DFT results

When UAu2I8 in P-1, triclinic is calculated with r2SCAN+rVV10, the 5d-projected local density of states at the Fermi level per eV per gold atom is 0.11, the 6d-projected local density of states at the Fermi level per eV per uranium atom is 0.004, the 5f-projected local density of states at the Fermi level per eV per uranium atom is 0.037 and the 5p-projected local density of states at the Fermi level per eV per iodine atom is 0.091.
When GaCo2Y in R-3m, rhombohedral is calculated with DFT (r2SCAN), the 4d-projected local density of states at the Fermi level per eV per yttrium atom is 0.52, the 3d-projected local density of states at the Fermi level per eV per cobalt atom is 0.52, the 4s-projected local density of states at the Fermi level per eV per gallium atom is 0.015 and the 4p-projected local density of states at the Fermi level per eV per gallium atom is 0.28.